First-principles data

compound  theory  Ti-Cl distance in the transition state (breaking bond) [Å]  Al-Cl distance in the transition state (forming bond) [Å]  magnitude of the transition state's imaginary frequency (rigid slab) [cm-1]  net Bader charge on the adsorbate in the transition state [e]  zero-point correction to the forward barrier [eV]
reaction Al(N(CH3)2)3* + TiCpCl3* → Al(N(CH3)2)3Cl* + TiCpCl2* on Al-terminated Al3Ti(110)  rev-vdW-DF2  3.43  2.81  67  -2.12  0.01